(111) cleavage with Ag replacing Cu atoms at the fracture plane in copper in Fm3̄m (Ag areal density 9.04 nm⁻², i.e. 1 per 2 in-plane primitive cells, uncharged cell, interlayer spacing 2.06 Å at the cut) was studied in DFT-r2SCAN (remark: this method missed its lab check), where its change in relaxed work of separation per Ag atom (bulk-to-surface segregation energy, negative if embrittling) equals -0.50 eV and its change in relaxed work of separation ΔW_sep/W_sep,0 relative to the pure crystal equals -23.0 %.